rhombohedral RhPt3Al4 (space group R3), neutral antisite rhodium on the platinum sublattice, 32-site supercell
functional: r²SCAN
mean radial displacement of the defect's first coordination shell (positive outward): -0.016 Å
maximum displacement of a host atom from its unrelaxed position: 0.032 Å

Hf2ZrTiPd4Ge8 (space group I4mm)
functional: PBEsol
electronic DOS in a window of about ±0.4 eV centered on the Fermi energy: 0.537 states/eV per atom
Voigt–Reuss–Hill shear modulus: 69.52 GPa
VRH-averaged elastic modulus E: 177.8 GPa
frequency of the highest optical mode at Γ in the computed cell: 244.3 cm^-1
E_mix (ref. HfTiPd2Ge4 and HfZrPd2Ge4, both P4mm): 5.687 meV/atom
Poisson's ratio ν_H in the Hill approximation: 0.279

Sr2Mn2SnO8 (space group C2/m), (110) surface, 10.4 Å film
functional: HSE06
largest single-site spin moment (m_max): 2.738 Bohr magnetons

monoclinic Mo3Cu4Al4 (space group Cm), silver substitutional on copper (site 4 of 4), 1 in every 12 substituted
functional: PBEsol
electronic DOS in a window of about ±0.4 eV centered on the Fermi energy: 0.537 states/eV per atom

W2Mo3, (110) slab, approx. thickness 9 Å, Co instead of the outermost Mo
functional: PBEsol
mean nearest-neighbor separation: 2.446 Å
height difference Δz between the highest and lowest atoms: 6.316 Å
distance from a substituent to the closest unsubstituted atom of the slab: 2.339 Å

orthorhombic Mn6Co5Ge (space group Cmmm)
functional: r²SCAN
remark: without LO-TO splitting
highest optical phonon frequency at Γ: 305 cm^-1

monoclinic Ge5Te6 (space group C2/m), neutral germanium vacancy (site 1 of 3), 33-site supercell
functional: LDA
electronic DOS in a window of about ±0.4 eV centered on the Fermi energy: 0.580 states/eV per atom

K2HfTaO6 (space group Fm-3m), Y substituting for K, 1 in 8
functional: AM05
remark: doubtful: it includes the strain energy of another functional's geometry
substitution energy E_sub: -7.09 eV